Simulation summary

| formula | space group | method | result |
|---|---|---|---|
| CaNbO3(OH) | Pca21 | DFT (r2SCAN) | crystal density 4.14 g/cm³; energy relative to the most stable decomposition products -2 meV/atom; E_coh per atom 5.91 eV per atom |
| layered perovskite Ca₃Ti₂O₇ | - | DFT (r2SCAN) | net spin moment 0.0 μ_B/atom |